- HNMe2 adsorbed on hydroxylated monoclinic HfO2(-111), with 2.3 terminal OH, 2.3 bridging OH and 2.3 H2O per nm², coverage 0.76 per nm², intact: RPBE-D3//r²SCAN+rVV10 (remark: not checked against measurements) energy of adsorption, negative when adsorption is favorable -1.09 eV
- SiMe3(OH) adsorbed on bare α-Al2O3(0001), coverage 0.73 per nm², intact: RPBE-D3//r²SCAN+rVV10 (remark: not checked against measurements; at best metastable, as a reacted form is lower in r2SCAN+rVV10) energy of adsorption, negative when adsorption is favorable -1.72 eV
- a-InGaZnO (In:Ga:Zn = 2:1:1), Zn atom (bonded to 4 O; 3.83 Å from the defect) at interstitial H (charge +1; as a hydroxyl; nearest metals Ga at 2.5 Å, Zn at 2.6 Å, In at 2.7 Å, Zn at 2.8 Å and In at 3.0 Å): HSE06 on r²SCAN geometries (remark: such values missed their lab check; a learned potential made the glass; includes a lasting rearrangement of the glass) ⁶⁷Zn quadrupole coupling constant (C_Q) -15.5 MHz
- pristine m-WO3(001), ordered monolayer of the alcohol C4H10O (R-OH → RO* + H*, R = butyl, H* on a surface anion), 3.69 molecules per nm², 2 per cell: optB88-vdW on rev-vdW-DF2 geometries (remark: not checked against measurements; protons moved, so the layer isn't quite the equation's product) grafting energy per molecule from the vapour onto the ungrafted surface (favourable when negative) -1.72 eV
- F-terminated wurtzite ZnO(10-10) with 11.9 F/nm², reaction Zn* + 2 F* + 2 PEt3(g) → Zn vacancy + ZnF2(PEt3)2(g) at a top Zn atom (originally bonded to 4 F and 1 O), 1.34 nm² cell: rev-vdW-DF2//r²SCAN+rVV10 (remark: not checked against measurements; the surface is metastable, as it has a lower form) ΔE_rxn per atom removed (overall reaction) 0.20 eV
- NiSi2 (Fm-3m), Si self-interstitial (Si_i), in an open site, not as a dumbbell, lowest such form found: RPBE + dilute-defect thermodynamics (remark: not checked against measurements; which defect holds an off-stoichiometry is unsure) apparent activation energy of defect formation at 300 °C in the perfectly stoichiometric compound 3.34 eV, apparent activation energy of defect formation at 300 °C for a 0.2 at.% Ni excess 3.66 eV, apparent activation energy of defect formation at 300 °C for a 0.2 at.% Si excess 2.99 eV
- NaPt3O4 (Pm-3n), r2SCAN structure: LAK specific Sharvin conductance, (001) plane 0.248 ×10¹⁵ S/m², specific Sharvin conductance, (110) plane 0.323 ×10¹⁵ S/m², specific Sharvin conductance, (111) plane 0.376 ×10¹⁵ S/m²
- TiSi2 (Fddd), Rh interstitial migration, axes a < b < c: DFT (r2SCAN) (remark: not checked against measurements) activation energy for migration in three dimensions 1.05 eV, E_sol of Rh at the highest saddle point (μ_Rh = E_bulk) 2.47 eV
- model SiOCH: methylated a-SiO2, 2.8 Si-CH3 nm⁻², 1.4 OH nm⁻², reaction O-H* + Ru(PhEt)(Et-chd) → O-Ru(PhEt)(Et-chd·H)* (Ru(PhEt)(Et-chd) = (1-ethyl-1,4-cyclohexadiene)(ethylbenzene)ruthenium) at a full inhibitor layer of (dimethylamino)trimethylsilane (bound by SiMe3(NMe2) + H* → SiC3H9* + C2H7N; 0.7 per nm²), 1.45 nm² cell, gas at 10 Pa: transition-state theory on rev-vdW-DF2//r²SCAN+rVV10 (remark: not checked against measurements; a spectator ligand has slipped on or left its metal; crowded by its periodic images; one patch of a glass that a learned potential made; the slab may have a lower form; with estimated vibrations) Arrhenius activation energy for reaction from the adsorbed state (250 °C) 2.18 eV, lg(k/s⁻¹) for the reaction starting from the adsorbed state, 250 °C -8.4, log10(r_fwd / s⁻¹) per site at 250 °C, reverse reaction neglected -17.1
- the reaction CH3CO* → CH3* + CO* on Ru(0001): r²SCAN+rVV10//rev-vdW-DF2 (remark: not checked against measurements) reaction energy for separately adsorbed reactants and products -0.80 eV
- oxidative attack of H2O2 on the Si–Si bond of Si(OH)3–SiH3 (a cluster representing silicon) in water, no further explicit waters, etchant at 1 mol/L, multistep oxidation: r²SCAN-D4/SMD//B3LYP-D4 (remark: this method missed its lab check) Gibbs free energy barrier at 25 °C (largest rise from the reactants or any preceding minimum) 112.0 kJ/mol, log10 of the per-bond transition state theory rate in s⁻¹ at 25 °C in 1 M etchant -6.8
- InN (P6_3mc), threading edge dislocation (TED), Burgers vector 1/3⟨11-20⟩, line along [0001], glide plane (1-100), core structure: 4 ring, dipole array with cores 20 Å apart: DFT (r2SCAN) (remark: not checked against measurements; the cell has little or no gap, so it may not be converged) θ_min (dislocation core) 72 deg, upper limit of the bond-angle range at the core 146 deg
- polar orthorhombic (Pca21) ZrO2 with Mg on 3.12% of the cation sites and compensating vacancies on 1.56% of the O sites, (001) film at -1% biaxial strain, one quasi-random Zr31MgO63 cell, lowest unconstrained path found for polarization reversal in 32 formula units: DFT (PBEsol) (remark: not checked against measurements; the path passes a structure below both polar states) polarisation switching barrier 28.2 meV per formula unit
- mono-Cl-terminated Si(111), one Cl per top-layer Si, etch step Cl2(g) → Cl (held as an anion, near the surface but with no covalent bond to it) + Cl (on its neighbour Si and the site's own Si), with the surface's Si-Si (the named bond) parted (the first reaction of Cl2 near the Si-Si back bond of (*Si)2SiCl2; once the site has reacted with 1 Cl2), 1.15 nm² cell: transition-state theory on rev-vdW-DF2//r²SCAN+rVV10 (remark: r2SCAN+rVV10 missed its lab check on barriers; an adsorbed atom starts beneath the surface; another bond may react more easily; includes the strain of a crowded layer) log10 r (r in s⁻¹ per free site) from the gas phase at 1 Torr, 25 °C -13.9, log10 r (r in s⁻¹ per free site) from the gas phase at 1 Torr, 250 °C -6.8, log10 r (r in s⁻¹ per free site) from the gas phase at 1 Torr, 600 °C -2.9, log10 of the rate constant (s⁻¹) from the adsorbed state at 25 °C -7.2, log10 of the rate constant (s⁻¹) from the adsorbed state at 250 °C 1.0
- Co-terminated fluorite CoSi2(210) with a flat, clean surface, primitive surface cell: DFT (r2SCAN) (remark: not checked against measurements) electron interband reflection coefficient 0.40
- PdSi (Pnma), 0.2 at.% excess Si: r²SCAN + transition-state theory with r²SCAN vibrations (remark: this method missed its lab check on diffusion in compounds; a lower path may exist) diffusion activation energy Q in the a direction at 300 °C for net transport of entire formula units (not tracer diffusion) 2.39 eV, lg(D∥a/(cm²/s)) for net, non-tracer transport of complete formula units, T = 100 °C -34.1, lg(D∥a/(cm²/s)) for net, non-tracer transport of complete formula units, T = 300 °C -22.5, lg(D∥a/(cm²/s)) for net, non-tracer transport of complete formula units, T = 400 °C -19.4, a-axis Arrhenius prefactor of the formula-unit diffusivity for net mass transport, non-tracer 0.03 cm²/s, ΔV* for diffusion of whole formula units ∥ a (net transport, not tracer) 0.93 atomic volumes